Simulation summary

r²SCAN predicts that Fe replacing In (Fe_In) (next to 2 N) in orthorhombic In5NAs4 [Imm2, no. 44] (site fraction 1/15) has a ΔE_sub of 1.4 eV.

HSE gives tetragonal ordered Ga0.2Al0.8Sb(100) [I-4m2, no. 119] (6.5 Å slab) a surface energy γ of 0.6 J/m2.

HSE predicts that a (100)-oriented slab of CrTa4 (~7 Å slab cut parallel to {210} of the cubic parent structure, with Nb occupying the outermost Ta sites) has a calculated electronic band gap of 0.0 eV.

r²SCAN predicts that the (11-20) surface of BaCeN2 [P63/mmc] (9.1 Å film) has a surface energy γ of 0.9 J/m2.

HSE predicts that Ca substituting for Mg in geikielite (MgTiO3) [R-3] (1 in 14) has a calculated largest energy gap near the Fermi level of 5.336 eV and a calculated energy separation between the highest filled and lowest empty states of 5.336 eV. In the lab, undoped MgTiO3 (R-3) shows a band gap of 3.7 eV (298 K).

r²SCAN gives hexagonal PbAgDy(10-10) [P63mc, no. 186] (4.1 Å slab) a surface energy γ of 0.9 J/m2.

r2SCAN+D3(BJ) gives a two-dimensional structure of tolbachite (CuCl2) [C2/m, no. 12] (1 layer thick) a CBM depth below vacuum of 6.3 eV.

HSE06+D3(BJ) gives tetragonal Nb2Te [P4/nmm, no. 129] a calculated electronic band gap of 0.0 eV.

GGA-PBEsol predicts that Ge substituting for C (next to 4 Si) in HfWSi2C4 [P3m1] (1 in 16) has a ΔE_sub of 2.2 eV.

WC gives hexagonal ScSb(11-20) [P63/mmc, no. 194] (4.1 Å slab) a CBM depth below vacuum of 4.9 eV.

HSE predicts that a neutral Br vacancy (Vac_Br) (next to 3 V) in a sheet of CdV2Br6 (27 atoms per supercell) (remark: not the ground state) has an IP of 5.0 eV.

r²SCAN predicts that tetragonal ordered Hf0.75Zr0.25C [P4/mmm, no. 123] has a unit cell dimension a of 3.294 Å and a unit cell dimension c of 9.318 Å.

GGA-PBEsol gives tetragonal CoLaBC(100) [P4/nmm, no. 129] (9.3 Å slab) a magnetic moment of 0.1 μB/atom.

BLYP predicts that the (110) surface of Sc2NbZn [P4/mmm] (6.5 Å film) has an average DOS within approximately ±0.2 eV of the Fermi level of 1.081 states/eV per atom.

AM05 gives trigonal CuRh2 [P-3m1, no. 164] an average DOS within approximately ±0.4 eV of the Fermi level of 1.212 states/eV per atom.

PET-OMat-S (machine-learned potential) predicts that P substituting for S in BeCd3S4 [P-43m] (1 in 16) has a ΔE_sub of 1.9 eV.

HSE06+D3(BJ) predicts that GaSbSe2Te [P3m1] has a calculated electronic band gap of 0.0 eV.

r²SCAN gives the (10-11) surface of Ir2Pd3 [R-3m] (4.7 Å film) a WF of 5.2 eV.

r2SCAN+SOC predicts that orthorhombic Al2AuTi3(010) [Cmmm, no. 65] (5.9 Å slab) has a WF of 4.1 eV.

r²SCAN predicts that Pt replacing Ni (Pt_Ni) in hexagonal CuNi3Co3 [P63/m, no. 176] (site fraction 1/12) has an average DOS within approximately ±0.4 eV of the Fermi level of 0.921 states/eV per atom, a spin polarization around the Fermi energy of -68.24 %, a net spin magnetic moment per cell of 31.57 μ_B and a largest on-site spin moment of 2.019 μ_B.

GGA-PBEsol predicts that orthorhombic CdSrH4F8 [F222, no. 22] has an absorption edge at α = 10 μm⁻¹ of 6.650 eV, a R(589 nm) of 3.685 %, a RI at 589 nm of 1.475, an optical extinction coefficient at a wavelength of 589 nm of 0.000, a RI at 193 nm of 1.717 and an optical extinction coefficient at a wavelength of 193 nm of 0.109.

GGA-PBEsol gives orthorhombic SnRh6Mg5(010) [Cmmm, no. 65] (6.6 Å slab) a WF of 4.4 eV.

PBEsol+D3 predicts that MgCd3HgSeTe4 [P1] has a Cd4HgSeTe4–Mg4HgSeTe4 mixing energy (I-4 endmembers as reference) of 1.389 meV atom⁻¹.

r²SCAN predicts that tetragonal CoNb2(101) [I4/mcm, no. 140] (3.8 Å slab) has an average DOS within approximately ±0.2 eV of the Fermi level of 1.185 states/eV per atom.

r²SCAN predicts that I substituting for Te (4-fold site) in Pd3Te4 [C2/m] (1 in 16) has a unit cell dimension a of 13.32 Å, a b-axis lattice constant of 4.164 Å, a unit cell dimension c of 7.042 Å, an average nearest-neighbor distance at the 4-coordinate dopant site of 2.897 Å and a relative change in mean atomic volume of 0.959 %.

r²SCAN predicts that Sb replacing Si (Sb_Si) in tetragonal YSi2 (site fraction 1/36) has an average DOS within approximately ±0.4 eV of the Fermi level of 0.388 states/eV per atom.

HSE03 predicts that trigonal Ti3Zr3Ge2Si [P31m, no. 157] has an average DOS within approximately ±0.4 eV of the Fermi level of 0.523 states/eV per atom.

r2SCAN+SOC predicts that a neutral native Sn interstitial (Sn_i) in hexagonal SnCa3 [P63/mmc, no. 194] (24-atom supercell, Sn-rich conditions) has a formation energy E_f of -0.4 eV.

HSE predicts that a neutral S vacancy (V_S) (site 2 of 9) in a sheet of Sn4HfS9Se (30 atoms per supercell) has a CBM depth below vacuum of 5.0 eV.

r2SCAN+SOC predicts that orthorhombic Ga4Co2TaZr11 [Amm2, no. 38] has an average DOS within approximately ±0.4 eV of the Fermi level of 0.988 states/eV per atom.

r²SCAN predicts that trigonal CdTlSbCl6(11-20) [P312, no. 149] (3.4 Å slab) has an IP of 6.9 eV.

rev-vdW-DF2 predicts that orthorhombic ordered ZrTe0.5Se1.5 [Pmn21, no. 31] has a volume of 27 Å^3/atom.